First-principles data

Crystal	Space group	Case	Method	Remark	Electron effective mass [mₑ]
Mg5HgS4Te2	P3m1	-	LDA	-	0.16
AlAgS$_2$	No. 33	-	r2SCAN+SOC	-	0.24
SnRb$_2$SeTe	No. 11	-	GGA-PBEsol	-	0.35
CsLiZrF6	P312	-1.5% biaxial strain in the (0001) plane	HSE	doubtful	0.64